r²SCAN run on Ta3FeN [Cmcm] finished: product of resistivity and electron mean free path along the least favourable axis = 26.4 ×10⁻¹⁶ Ω m²
r²SCAN run on Sc3PdSe [Cmcm] finished: product of resistivity and electron mean free path along the least favourable axis = 43.2 ×10⁻¹⁶ Ω m²